{"formula": "PbSi11", "sg": "P3m1", "xc": "SevenNet-l3i5 (machine-learned potential)", "ΔHf [eV/atom]": 0.1}
{"formula": "KLiTaNbO6", "sg": "R3", "xc": "DFT (LDA)", "ΔHf [eV/atom]": -2.9}